Q: What does r2SCAN give for Ca6PtAu (space group Amm2)?
A: The Bader volume averaged over Ca sites is 23.1 Å3, the Bader volume averaged over Pt sites is 56.9 Å3 and the Bader volume averaged over Au sites is 59.4 Å3.

Q: What does r2SCAN give for tetragonal Al3Ti4Zn (space group P4/mmm)?
A: The Bader volume averaged over Ti sites is 12.8 Å3, the Bader volume averaged over Zn sites is 18.6 Å3 and the Bader volume averaged over Al sites is 19.3 Å3.

Task: estimate the r²SCAN+U result for monoclinic Ca2O6TaW (space group P21/c).
Answer: Bader volume averaged over Ca sites 11.5 Å3, Bader volume averaged over Ta sites 8.9 Å3, Bader volume averaged over W sites 12.9 Å3 and Bader volume averaged over O sites 13.0 Å3

Task: estimate the r²SCAN+rVV10 result for triclinic C10H10CuN2O4 (space group P-1).
Answer: Bader volume averaged over N sites 17.3 Å3, Bader volume averaged over H sites 6.6 Å3, Bader volume averaged over Cu sites 9.2 Å3, Bader volume averaged over C sites 9.3 Å3 and Bader volume averaged over O sites 15.8 Å3